First-principles data

r2SCAN predicts that KAgHgS2 (space group C2/m) (+3% biaxial strain in the (010) plane, other dimensions held) has a calculated band gap of 0.63 eV. PET-MAD-S 1.6 (machine-learned potential) predicts that francium platinum fluoride (Fr2PtF5) (space group P4/mmm, no. 123) has a shear modulus (Hill average) of 15.81 GPa, a Young's modulus (Hill average) of 40.33 GPa, an elastic constant C11 of 43.27 GPa, an elastic constant C12 of 9.93 GPa, an elastic constant C13 of 21.32 GPa and an elastic constant C33 of 109.8 GPa. mTASK predicts that gold aluminum selenide (AuAlSe2) (space group I-42d, no. 122) has a hole mass (harmonic mean over directions) of 0.465 m_e. PBEsol gives Y3Zn4Al2 intermetallic (space group C2/m, no. 12) a lowest optical phonon at the zone centre (negative if imaginary) of 41.48 cm⁻¹. PBEsol gives K3TaSeTe3 (space group R3m, no. 160) a mean electron effective mass of 0.94 m_e. HSE06+BSE predicts that C5H11NO5 (space group Cc, no. 9) (at 6 GPa) has a binding energy of the lowest direct exciton of 3.402 eV, an energy of the lowest bright exciton of 5.651 eV and a refractive index at 589 nm with excitons of 1.722. SCAN+rVV10 gives C3H8ClNO4 (space group P21/c, no. 14) (at 3 GPa) (remark: doubtful) a hole mass (harmonic mean over directions) of 3.397 m_e. PBEsol gives In4NAsBi2 (space group P3m1) a volume of 28.9 Å³/atom. PBEsol gives TaNbBi2P2 (space group Pm) a density of 10.31 g/cm³, a mean distance to the nearest neighbour of 2.649 Å, a lattice constant a of 8.285 Å, a lattice constant b of 3.375 Å, a lattice constant c of 8.927 Å and a β of the conventional cell of 103.4 °. v2-sregTM predicts that SNF3 (space group Pnma, no. 62) has a calculated band gap of 4.86 eV. HSE06 gives MoCr3Al2C2 (space group P3m1) a formation energy of 0.21 eV/atom. PBEsol gives Zn2OCl2 (space group Fddd, no. 70) (+1.5% uniaxial strain along [001], other dimensions held) a calculated band gap of 2.24 eV. N12 gives AgCu2SbS4 (space group I-42m) a formation energy of -0.15 eV/atom. PBEsol gives potassium bismuth niobium sulfide (KBi2NbS6) (space group C2/m, no. 12) a mean electron effective mass of 0.95 m_e. LDA predicts that beryllium copper gallium telluride (Be2CuGaTe4) (space group I-42m, no. 121) has a mean electron effective mass of 0.32 m_e. CAM-B3LYP+SOC predicts that strontium cadmium chromium oxide (SrCdCr2O8) (space group I-4m2, no. 119) (remark: without LO-TO splitting) has a highest zone-center phonon frequency of 997 cm-1.